First-principles data

HfNbC (hafnium niobium carbide) in Pmn2_1
functional: BEEF-vdW
ΔE_f: -0.58 eV/atom